Calculated properties

r²SCAN predicts that cubic antiperovskite Ca₃GeO (No. 221) (temperature: 300, doping: 18) has an electron complexity factor at n = 10¹⁸ cm⁻³ and T = 300 K of 3.3, a ratio of the maximum n-type power factor along the best axis to the worst-axis power factor at the same carrier concentration and 300 K of 1.0, a N_v*K* at 300 K and a hole density of 10¹⁸/cm³ of 2.1 and a best-to-worst-axis S²σ ratio at 300 K, at the hole concentration that maximizes the best-axis S²σ of 1.0.